Simulation summary

With r²SCAN, we obtain for Na2TaNbSe4 (space group P-6m2) a computed band gap of 0.66 eV. Calculations on NpBiNa2Se4 (space group P2/m, No. 10) with r2SCAN+rVV10 yield an electron density-of-states effective mass of 0.64 m0, an effective density of states at the conduction band edge at 300 K of 1.3e+19 cm^-3, a spacing of the two lowest conduction bands in the spin channel of the CBM of 0.08 eV, an effective mass of holes of 1.3 m0, a hole density-of-states effective mass of 3.2 m0 and a N_V (300 K) of 1.4e+20 cm^-3. Calculations on NiZrSi2 (space group Cmcm, No. 63) with r²SCAN yield a 4d-projected local density of states at the Fermi level per eV per zirconium atom of 0.45, a 3d-projected local density of states at the Fermi level per eV per nickel atom of 0.094 and a 3p-projected local density of states at the Fermi level per eV per silicon atom of 0.062. With HSE, we obtain for NbS2 (space group P-6m2, No. 187) a maximum absolute site-projected moment within Nb spheres of 0.54 μB.